Computed values

BaMg2Au2 in I4/mmm by phonons alone in r²SCAN, at 300 K -> electron MFP at room temperature from r²SCAN 12.0 nm